Calculated properties

Within PET-OMat-S (machine-learned potential), C2 Hf2 S1 Se1 Zr2 (P3m1) (ordered P3m1 structure with 37% unlike-atom pairs) is found to have a ΔE relative to the P6̄m2 ordered structure (32% unlike pairs) of 0.968 meV/atom.